DFT results

## NbIrPb in F-43m, cubic
PBEsol results
computed band gap: 0.73 eV

## Ba2LaZrO6 in C2/m, monoclinic, -2.4% axial strain along [010] at fixed cross-section
optB88-vdW results
density of states within about 0.2 eV of the Fermi level: 1.012 states/eV per atom

## Hf2Zr4TiVN4 in Imm2, orthorhombic
AM05 results
remark: doubtful: it includes the strain energy of another functional's geometry
energy of mixing from HfZr2TiN2 and HfZr2VN2 in the Amm2 structure: 0.490 meV/atom

## SrYCuS3 in Cmcm
PET-OMat-S (machine-learned potential) results
remark: without LO-TO splitting
highest zone-center phonon frequency: 296 cm⁻¹